Task: estimate the LDA result for GeIrSi$_{2}$Sr in Fmm2 (remark: doubtful: it includes the strain energy of another functional's geometry).
Answer: mixing enthalpy with respect to I4mm SrIrGe$_{3}$ and I4mm SrIrSi$_{3}$ -13.62 meV per atom